Simulation summary

Mo(110) (clean surface), O atom (in CH3O; bonded to C, and to 3 Mo of the surface) of reacted MeOH (split into CH3O (on Mo) and H (on Mo)), at a coverage of 0.89/nm² by PBEsol ΔSCF on r2SCAN+rVV10 geometries (remark: other products may be lower) → oxygen 1s electron binding energy below the Fermi level after calibration against a single experimental peak 532.42 eV
[LaCl₂(H₂O)₇]⁺(aq), capped square antiprismatic, singlet by ωB97M-V/SMD//B3LYP-D4 with no outer waters → IAO net charge q(La) 1.52 e, ⟨q_IAO⟩ of the Cl ligands -0.68 e, mean IAO charge of the aqua ligands 0.12 e, partial charge on the most positive H atom from intrinsic atomic orbital analysis 0.426 e